We ran DFT (r2SCAN) on the complex formed by a La-on-Al substitution and the Cu interstitial in α-aluminum(III) oxide (remark: La_Al–Cu_i(+4) may not be converged) and found that its transition level above valence band (+4/+3) is -0.58 eV.

When an Al-on-Ge substitution in orthorhombic Ag2GeTe2S [Cmc21, no. 36] is calculated with r2SCAN+rVV10 with HSE06 band edges, the transition level above valence band (0/-1) is 0.05 eV and the transition level below conduction band (0/-1) is 0.63 eV.

We ran DFT (r2SCAN) on the complex formed by an In-on-Zn substitution and a N-on-O substitution in zinc monoxide and found that its transition level above valence band (+1/0) is -0.03 eV.

When a F-on-Se substitution in orthorhombic NbCu3Se2S2 [Cmm2, no. 35] is calculated with hybrid DFT (HSE06), the transition level above valence band (+1/0) is 1.43 eV and the transition level below conduction band (+1/0) is 0.89 eV.

We ran r2SCAN with HSE06 band edges on a S-on-Si antisite in tetragonal HgAg2SiS4 [I-42m, no. 121] and found that its transition level above valence band (+2/+1) is 0.44 eV, its transition level below conduction band (+2/+1) is 1.09 eV, its transition level above valence band (+1/0) is 0.61 eV, its transition level below conduction band (+1/0) is 0.92 eV, its transition level above valence band (0/-1) is 1.10 eV and its transition level below conduction band (0/-1) is 0.43 eV.

When the H interstitial in trigonal BiSiTe3 [P-31m, no. 162] is calculated with hybrid DFT (HSE06), the transition level above valence band (+1/-1) is 0.42 eV and the transition level below conduction band (+1/-1) is 0.75 eV.

When a Sn-on-In substitution in tetragonal ordered CuIn0.5Al0.5Se2 [I-42m, no. 121] is calculated with hybrid DFT (HSE06), the transition level above valence band (+1/0) is 0.82 eV, the transition level below conduction band (+1/0) is 0.35 eV, the transition level above valence band (0/-1) is 1.15 eV and the transition level below conduction band (0/-1) is 0.03 eV.

When a S vacancy in trigonal ordered Mg0.5Zn0.5Se0.5S0.5 [P3m1, no. 156] is calculated with hybrid DFT (HSE06) (remark: further charges may be stable), the transition level above valence band (+2/0) is 2.09 eV and the transition level below conduction band (+2/0) is 0.77 eV.

We ran DFT (r2SCAN) on B on C's site next to interstitial C in C [Fd-3m] and found that its transition level above valence band (+1/0) is 0.71 eV, its transition level above valence band (0/-1) is 1.84 eV and its transition level above valence band (-1/-2) is 4.51 eV.

We ran hybrid DFT (HSE06) on a K interstitial in Ruddlesden-Popper Zn2K3F7 and found that its transition level above valence band (+1/0) is 6.50 eV and its transition level below conduction band (+1/0) is 0.13 eV.

We ran hybrid DFT (HSE06) on a F-on-O substitution in cubic indium digermanate [Fd-3m, no. 227] (on the 48f position with (x, y, z) = (0.42, 0.12, 0.12)) (remark: further charges may be stable) and found that its transition level above valence band (+1/0) is 3.09 eV and its transition level below conduction band (+1/0) is 0.00 eV.

When a Li-on-Mg substitution in monoclinic ordered Mg0.5Cd0.5Te [Cm, no. 8] (2a site at (0.25, 0, 0.75)) is calculated with DD-RSH-CAM (remark: further charges may be stable), the transition level above valence band (+1/-1) is 0.36 eV and the transition level below conduction band (+1/-1) is 2.57 eV.

We ran hybrid DFT (HSE06) on a N-on-Se substitution in orthorhombic ZnCd2Se3 [Imm2, no. 44] (Wyck. 2b, frac. coords. 0 0.5 0.72) (remark: further charges may be stable) and found that its transition level above valence band (0/-1) is 0.06 eV and its transition level below conduction band (0/-1) is 1.65 eV.

We ran hybrid DFT (HSE06) on F on N's site next to a vacancy of Ga in wurtzite GaN [P63mc] and found that its transition level above valence band (+2/+1) is 0.48 eV, its transition level below conduction band (+2/+1) is 2.72 eV, its transition level above valence band (+1/0) is 1.09 eV, its transition level below conduction band (+1/0) is 2.10 eV, its transition level above valence band (0/-1) is 1.53 eV and its transition level below conduction band (0/-1) is 1.67 eV.

When Pb on Bi's site in rhombohedral AgBiSe2 [R-3m] is calculated with hybrid DFT (HSE06), the transition level above valence band (0/-1) is 0.00 eV and the transition level below conduction band (0/-1) is 0.72 eV.

We ran hybrid DFT (HSE06) on the H interstitial in orthorhombic CuCsS4 [P212121, no. 19] and found that its transition level above valence band (+1/0) is 0.74 eV, its transition level below conduction band (+1/0) is 2.11 eV, its transition level above valence band (0/-1) is 1.07 eV and its transition level below conduction band (0/-1) is 1.77 eV.